First-principles data

| formula | space group | system | method | remark | result |
|---|---|---|---|---|---|
| splitting of adsorbed WO2 into adsorbed WO and one O adatom on the Si-terminated (112) face of tetragonal WSi2 precovered with oxygen at an areal density of 12.1 atoms/nm² | - | slab area 1.24 × 10⁻¹⁴ cm² per cell | r2SCAN+rVV10//rev-vdW-DF2 | this method puts whole depositions too far uphill; the surface itself rearranges; the layer rearranges into a higher form than its reference, and a lower one may exist; an adsorbed state may be short-lived; may include a further rebuilding of the surface | reaction energy E_rxn, non-interacting separate adsorbates 1.27 eV |
| bixbyite-structure In2O3(111) fluorinated to 3.4 F per nm² | - | ligand transfer F* + AlCl(CH3)2 → Cl* + AlF(CH3)2, which hands Cl to a top In atom (originally bonded to 3 O and 3 F), periodic surface cell, 1.78 nm² in area | r2SCAN+rVV10 | not checked against measurements | energy of the most stable bound state found, relative to the separated reactants -3.00 eV; reaction energy from the strongest-bound state located to the separated products 2.40 eV |
| α-quartz SiO2(0001) with 9.7 geminal silanols per nm² | - | reaction O-H* + WF6 → O-WF5* + HF (first ligand exchange), simulation box cross-sectional area: 1.44 nm2 | r2SCAN+rVV10 | - | highest occupied orbital energy E_HOMO of the unreacted slab (vacuum level at zero) -8.38 eV; energy of the slab's lowest unoccupied state relative to the vacuum level before reaction -1.92 eV; energy of the slab's highest occupied state with respect to vacuum after reaction and desorption of any gaseous byproduct -8.45 eV; E_LUMO of the reacted slab vs. vacuum (any gas-phase product removed) -5.23 eV |
| a 6-atom Nb cluster on bare rutile TiO2(110) | - | - | r2SCAN+rVV10 | depends on the slab's thickness; this method missed its lab check; reactions weren't searched for, so a lower one may exist | ΔE (surface-bond-breaking vs lowest-energy intact configuration) -0.77 eV |
| Ge(110):H (1 H per top Ge) | - | etch step (*Ge)(*GeH)2Ge(OCH3) + H2O(g) → (*Ge)(*GeH)Ge(OCH3)(OH) + *GeH2 (H2O breaking the Ge-Ge chain bond), simulation box with 1.36 nm² in-plane area | r2SCAN+rVV10 | - | vibrational zero-point correction to ΔE‡ with respect to the pre-reaction adsorption complex -0.13 eV; zero-point energy difference, transition state minus isolated reactants -0.06 eV; zero-point energy correction to the adsorption energy prior to reaction 0.07 eV; zero-point energy difference, product minus isolated reactants 0.01 eV |
| V_O near the orthorhombic HfO2(100)/amorphous Al2O3 interface | - | site 2.8 Å deep in the orthorhombic HfO2 layer from interface 2, bound to 4 Hf atoms | HISS | one site in one model; a nearby site is lower; a lower state of another sort isn't counted; the same calculation in HSE06 missed its lab check | Fermi energy, from the orthorhombic HfO2 VBM, at which charge states +2 and 0 are equally stable 4.40 eV |
| dissociation of adsorbed SiFCH3 into adsorbed CH3 and SiF on the (110) surface of tetragonal MoSi2, Mo/Si-terminated | - | - | harmonic transition-state theory on r2SCAN+rVV10//rev-vdW-DF2 | the same calculation in rev-vdW-DF2 missed its lab check on barriers | log10(k_f/s⁻¹) at 200 °C 5.0; log10(k_f/s⁻¹) at 300 °C 6.2; log10(k_f/s⁻¹) at 400 °C 7.0; common logarithm of the rate constant of the back reaction in s⁻¹ per site, at 300 °C and unit coverages 10.0 |
| Si–Si bond rupture in aqueous medium with NH2O⁻ as the etching species (silicon represented by the cluster SiH2F–SiH3) | - | 3 additional explicit water molecules, 1 M etchant, associative mechanism | ωB97M-V/C-PCM//B3LYP-D4 | this method missed its lab check; rough, as its top isn't a saddle | activation free energy at 25 °C (largest rise from the reactants or any earlier minimum, on or off the pathway) 78.0 kJ mol⁻¹; decadic logarithm of the Eyring–Polanyi rate per bond in s⁻¹ at 25 °C with etchant at 1 mol dm⁻³ -0.9 |
| diamond (C) | - | complex of a substitutional B dopant and a substitutional O dopant, charge-state-specific ground-state geometry | DD-r2SCAN | the spin is unsure | lowest eigenvalue of the elastic dipole tensor in charge state -1, with the Fermi level at the VBM (positive for lattice expansion) 1.4 eV; median eigenvalue of P_ij for q = -1 and E_F = E_v (positive = lattice expansion) 23.6 eV; P_1 in the -1 charge state for E_F = E_v (elastic dipole principal values ordered P_1 ≥ P_2 ≥ P_3, positive for dilatation of the crystal) 24.3 eV |
| AlHCl* → AlH* + Cl* step on the (001) face of Al/Cu-terminated η2-CuAl, indexed with b < c < a | - | - | optB88-vdW//rev-vdW-DF2 | this method puts whole depositions too far uphill | reaction energy E_rxn, non-interacting separate adsorbates -0.13 eV |
| clean InP(110) | - | W atom (in F5W; bonded to 5 F, and to P of the surface) of the adsorbed product of the step WF6 → WF5* + F*, adsorbate coverage of 0.68 per nm² | r2SCAN ΔSCF on r2SCAN+rVV10 geometries | not checked against measurements; the product may have lower forms; less sure for a transition metal in a compound | ΔBE_initial(W 4f7/2) vs. W bonded to 6 F in WF6(g) -1.49 eV |
| Si–Si bond rupture in aqueous medium with NH2O⁻ as the etching species (silicon represented by the cluster SiH(OH)2–SiH3) | - | 3 additional explicit water molecules, 1 M etchant, associative mechanism | ωB97M-V/C-PCM//B3LYP-D4 | this method missed its lab check | free energy of activation ΔG_act (25 °C, max. rise from reactants or any prior minimum) 36.9 kJ mol⁻¹; decadic logarithm of the Eyring–Polanyi rate per bond in s⁻¹ at 25 °C with etchant at 1 mol dm⁻³ 6.3 |
| bare AlN(10-10) | - | ordered monolayer of the thiol C12H23F3S (R-SH → RS* + H*, R = 12,12,12-trifluorododecyl, H* on a surface anion), 2.59 molecules per nm², 2 per cell | rev-vdW-DF2 | this kind of calculation missed its lab check | height of the monolayer's topmost atom above that of the uncoated surface, excluding hydrogen atoms 10.4 Å |
| GaN (P63mc) with F on 1.39% of the N sites (6.1×10²⁰ cm⁻³) | - | periodic array of neutral dopants, at the undoped r2SCAN lattice, site symmetry m, no spin-orbit coupling | r2SCAN | not checked against measurements; another form is close in energy, and other methods may prefer it | valence-band shift ΔE_v relative to the undoped crystal, aligned at the host cores -0.041 eV; retained spectral weight at the valence band maximum (VBM) 95 %; fluorine character of the valence band edge 0.1 % |
| amorphous HfO2 with 6.7 F per nm² | - | C atom (bonded to 2 H, C and Zn) of intact adsorbed ZnEt2, coverage 0.84 per nm² | PBEsol ΔSCF on r2SCAN+rVV10 geometries | its lab check passed, but had no case like this; one small patch, and a learned potential made the glass; the surface is metastable, as it has a lower form; a bond of the surface opens | C 1s BE (vs. E_vac of the adsorbate-free surface, one-point calibration to experiment) 289.31 eV |
| C_Si defect near the SiO2/4H-SiC(11-20) interface after nitridation of the SiO2 | - | 2.3 Å from interface 1 inside the 4H-SiC, coordinated by 3 C and 1 N | TASK | one site in one model; a metastable level in HSE06; the same calculation in HSE06 missed its lab check | 0/-1 trap level above the valence band edge of 4H-SiC 2.85 eV |
| BCl3 on the bare surface of amorphous Al2O3 | - | coverage 0.90 per nm², reacted: split into BCl2 (on Al and O) and Cl (on Al), 1 B-Cl bond opened | ωB97M-V//r2SCAN+rVV10 | not checked against measurements; one small patch, and a learned potential made the glass; other products may be lower | ΔE_ads, reactive, from the gas phase (exothermic < 0) -3.29 eV |
| O2* splitting into 2 O* on Rh(111) precovered with 1.9 MeCp per nm² | - | slab area 1.57 × 10⁻¹⁴ cm² per cell | optB88-vdW//rev-vdW-DF2 | the same calculation in rev-vdW-DF2 missed its lab check on clean surfaces' barriers; any barrier to entering the layer is left out | E_TS − E(gas-phase reactant) -1.91 eV |
| Sb impurity at the (10-12) symmetric tilt boundary with [1-210] tilt axis in hexagonal close-packed Ru | - | replacing Ru at the most compressed boundary site, coverage of one solute atom per 0.69 nm² | r2SCAN | this method missed its lab check | E_seg relative to a substitutional site in bulk Ru (negative if bound) -0.27 eV |
| gaseous WSCl2 | - | name: dichlorosulfidotungsten | binary-encounter-Bethe (BEB) theory on G0W0 levels//ωB97X-D3(BJ) | not checked against measurements; a ground state's spin is unsure | total electron impact ionisation cross-section at 10 eV 0.136 Å²; total electron impact ionisation cross-section at 12 eV 0.715 Å²; total electron impact ionisation cross-section at 15 eV 3.08 Å²; total electron impact ionisation cross-section at 20 eV 7.09 Å²; total electron impact ionisation cross-section at 30 eV 12.0 Å²; total electron impact ionisation cross-section at 50 eV 15.4 Å² |
| HfZrO4 | P21 | interstitial K, an ordered alloy | r2SCAN | a lower state may be missing | number of unpaired spins in charge state +1 0.0; number of unpaired spins in charge state 0 1 |
| zinc-blende GaAs | F-43m | Se on As's site next to Si on As's site, charge 0, atom: Si with 4 Ga at 2.37 to 2.38 Å, part of the defect | r2SCAN | - | ground-state partial charge on silicon from Bader analysis -0.08 e |
| O diffusion along the Σ9 (111)/(-1-15)[1-10] asymmetric tilt grain boundary in fcc Cu | - | - | PBEsol | the same calculation in r2SCAN missed its lab check | Q ∥ [1-10] (incl. any defect formation) 0.20 eV; Q ∥ [11-2] (incl. any defect formation) 1.53 eV; minimum activation energy over directions, referenced to bulk diffusion -0.37 eV; Q_gb,min − Q_bulk + E_seg -1.22 eV |
| Si–Si bond rupture on H₂O attack in aqueous medium (silicon represented by the cluster SiH2(SiH3)–SiH3) | - | direct reaction in pure water with 6 more waters included explicitly, no intermediate adduct | r2SCAN-D4/SMD//B3LYP-D4 | this method missed its lab check | free energy of activation ΔG_act (25 °C, max. rise from reactants or any prior minimum) 115.3 kJ mol⁻¹; log₁₀(k_TST/s⁻¹) per bond (pure H₂O, 25 °C) -7.4 |